crystal  space group  theory  result
Ag2HgSnTeSe3  Cm  r2SCAN+rVV10  Sn 5p orbital occupancy per atom 2.1; Te 5s orbital occupancy per atom 1.8; normalized first moment of the occupied Te 5s projected density of states about EF -11.46 eV; Te 5p orbital occupancy per atom 4.6; normalized first moment of the occupied Te 5p projected density of states about EF -2.72 eV; Se 4p orbital occupancy per atom 4.7
SbAsTe3  Pnma  r2SCAN+rVV10  As 4p orbital occupancy per atom 3.0; barycentre of the filled part of the As 4p band referenced to the valence band edge Ev -4.11 eV; Te 5s orbital occupancy per atom 1.9; barycentre of the filled part of the Te 5s band referenced to the valence band edge Ev -11.01 eV; Te 5p orbital occupancy per atom 4.2; barycentre of the filled part of the Te 5p band referenced to the valence band edge Ev -2.59 eV